Simulation summary

compound  system  functional  remark  infrared intensity (per cell, field normal to the surface) [km/mol]
OH-terminated α-cristobalite SiO2(101) with 4.9 single Si-OH groups per nm²  band of the symmetric B-O stretch of OH bonded to B (mixed with the Si-O stretch of O bonded to B and Si; motion of the slab's own bonds; one mode per cell) at the reacting site before the step B-O-H* + HfCl4 → B-O-HfCl3* + HCl (earlier: BCl3 binds at O-H and loses Cl as HCl, then H2O replaces the grafted group's Cl with OH, releasing HCl (twice)), cell covering 1.6 square nanometres  rev-vdW-DF2  not checked against measurements; less sure, as it couples to atoms that were held  0.0